## solid Cr(C10H10)(CO)3 (C10H10 has SMILES CC1=Cc2ccccc2C1), molecular crystal, space group P212121, 4 formula units per primitive cell
rev-vdW-DF2 results
remark: this method missed its lab check on differences between like compounds; probably too high, as the crystal has no thermal expansion or disorder
entropy of sublimation at 298 K and 1 bar: 225 J/(mol K)